Computed values

Crystal; System; Functional; Remark; Result
Si–Si bond-breaking reaction between OH⁻ and SiF3-Si(SiH3)(GeH3)2, a cluster model for SiGe, in water; with 3 extra explicit water molecules and 1 M etchant, via an associative route; ωB97M-V/SMD//B3LYP-D4; "this method missed its lab check; no saddle was found, so a constrained structure stands in for it"; electronic energy of the first transition state (Si–O bond formation with hydrogen transfer) with respect to the isolated reactants -28.4 kJ mol⁻¹
reaction Al(Me-amd)(CH3)2* → Al(Me-amd)(CH3)* + CH3* on Al-terminated NiAl(100); Me-amd: N,N'-dimethylacetamidinate; harmonic transition-state theory on rev-vdW-DF2; "this method missed its lab check on barriers; close to its periodic image, so may depend on the cell's size"; "log₁₀ of the forward rate constant k_f (s⁻¹) at 200 °C 8.1; log₁₀ of the forward rate constant k_f (s⁻¹) at 300 °C 9.0; log₁₀ of the forward rate constant k_f (s⁻¹) at 400 °C 9.7; base-10 logarithm of the per-site reverse rate constant in s⁻¹ at 300 °C and unit coverages 3.2; log10 of the probability of reaction per surface impingement from the gas at 300 °C 0.0"
monoclinic ZrO2; Sc dopant on a Zr site complexed with a Cl dopant on an O site, charge -1, spin 1/2, on the O site with 3 Zr at a mean 2.09 Å, about C1 symmetry, nucleus: Zr with 7 O at 2.05 to 2.30 Å, 5.6 Å from the atom with the most spin; HSE06; "hardly checked against measurements for such a metal; the orbital term is left out, and may be large; the isotropic part lacks core polarization"; ⁹¹Zr anisotropic hyperfine coupling constant b (A∥ = a + 2b) 0.34 MHz
single SiTe sheet adopting the SnS crystal structure; in a form that is relaxed from a start with the two planes slid opposite ways, and the metals close together between the chalcogens, on the polar form's lattice; r²SCAN+rVV10; "not checked against measurements; the gap closes away from the polar form, so it's sensitive to the k-mesh; the gap closes, so it's sensitive to the k-mesh"; energy referenced to the polar state -595.45 meV per 4-atom cell
amorphous InGaO_x (In/Ga = 2/1); "O atom (bonded to 2 In and 2 Ga; to 1 In and 2 Ga without the defect; 2.98 Å from the defect) at an O vacancy (charge 0; the missing O was bonded to 3 In; nearest metals In at 1.7 Å, In at 2.0 Å, In at 2.2 Å, In at 3.2 Å and In at 3.3 Å)"; r²SCAN; "not checked against measurements; a learned potential made the glass; with the core hole its sign may differ"; "O 1s binding energy shift in the initial-state approximation, relative to the O mean in the pristine film 0.05 eV; initial-state contribution to the O 1s binding energy shift, referenced to the same atom with no defect present 0.21 eV"
In-Ga-Zn oxide (amorphous, 5:1:6 metal atomic ratio); O atom (neighbours In at 2.09 Å (which has 5 O), Zn at 2.15 Å (4 O), Zn at 2.16 Å (5 O), In at 2.26 Å (6 O)), defect-free, melt-quenched sample 5; HSE06 ΔSCF on r²SCAN geometries; "not checked against measurements; a learned potential made the glass"; O 1s chemical shift in binding energy, referenced to the average of all O sites in the defect-free film 0.06 eV
gaseous Ru(CO)3(thf); name: tricarbonyl(tetrahydrofuran)ruthenium; binary-encounter-Bethe (BEB) theory on G0W0 levels//ωB97X-D3(BJ); not checked against measurements; "total electron-impact ionization cross section Q_ion(50 eV) 26.4 Å²; total electron-impact ionization cross section Q_ion(70 eV) 28.4 Å²; total electron-impact ionization cross section Q_ion(100 eV) 28.3 Å²; total electron-impact ionization cross section Q_ion(200 eV) 23.3 Å²; total electron-impact ionization cross section Q_ion(500 eV) 14.1 Å²; total electron-impact ionization cross section Q_ion(1000 eV) 8.65 Å²"
clean (0001) surface of ruthenium; "band of the symmetric Ti-Cl stretch of Cl bonded to Ru and Ti (mixed with the Ti-Cl stretch of Cl bonded to two Ru and Ti; Ru-Ti stretch of Ti bonded to three Cl and Ru; one mode per cell) at the reacting site after the step TiCl4 → TiCl3* + Cl*, slab model with a cell area of 1.0 nm²"; r²SCAN+rVV10; the product may have lower forms; "average interatomic distance in the bonds that stretch 2.328 angstrom; Cartesian IFC between the bonded atoms in the bond direction 7.2 eV/Å²; weight of the assigned motion in the band 44 %"